Calculated properties

## orthorhombic ZnB2Se4 in #50, gap: G0W0, wavelength: 532, pitch: 239, height: 266
r2SCAN+rVV10 with the gap of G₀W₀@r2SCAN, with independent particles results
532 nm refractive index (RI) of the film: 2.32
extinction coefficient k of the film at 532 nm: 0.00